Computed values

## monoclinic C14H10N4S4 in #12, ε = -3.6% along [001], all other strain components zero
r²SCAN+D3(BJ) results
calculated bandgap: 0.00 eV

## cubic FeNbF6 in #225, ferromagnetic order
GGA-PBEsol results
unit-cell parameter a: 7.990 Å
mass density: 3.421 g cm⁻³
nearest-neighbor distance averaged over all atoms: 1.969 Å

## tetragonal USnO4 in #141
GGA-PBEsol results
mass density: 7.806 g cm⁻³
nearest-neighbor distance averaged over all atoms: 2.056 Å
unit-cell parameter a: 6.691 Å
lattice constant c: 7.995 Å
⟨d⟩ from the Sn site to its 4 NNs: 2.237 Å

## orthorhombic MnFe3Co2Ni2 in #38
r²SCAN results
remark: doubtful: it includes the strain energy of another functional's geometry
formation energy from the elements: 0.04 eV atom⁻¹

## 2H delafossite silver aluminate
GGA-PBEsol results
Voigt–Reuss–Hill shear modulus: 64.18 GPa
Hill Young's modulus EH: 171.2 GPa
elastic stiffness constant C11: 303.2 GPa
elastic stiffness constant C12: 86.02 GPa
elastic stiffness constant C13: 73.59 GPa

## orthorhombic K4Au2PBi in #38, +1% uniaxial strain parallel to [100]
HSE results
average electron effective mass: 0.38 m_e

## orthorhombic Rh2Pd7 in #69
HSE results
remark: doubtful
atomic volume: 14.8 Å³/atom

## orthorhombic CoNiAl3 in #44, +0.5% equibiaxial strain in (100)
r²SCAN results
longest Co–X distance (X = first-shell neighbor): 2.442 Å
perpendicular strain ε⊥ along the (100) normal: -0.346 %

## Ti6W5Al in Immm, -1.5% uniaxial strain along [100]
EAM (force field) results
energy relative to the unstrained structure: 2.691 meV atom⁻¹
uniaxial stress σ (positive in tension): -3.378 GPa

## HgCu8 in I4/mmm
GFN1-xTB (tight binding) results
remark: without LO-TO splitting
highest optical phonon frequency at Γ: 146 cm^-1

## rhombohedral ZnAl4As4Te in #160
optB86b-vdW results
calculated lowest direct band-gap energy E_dir: 1.239 eV

## monoclinic silver aluminum selenide in #8
r²SCAN results
electronic density of states near the Fermi level (within about 0.4 eV): 0.116 states/eV per atom
total-energy difference E − E(ordered I-42d): 181.5 meV atom⁻¹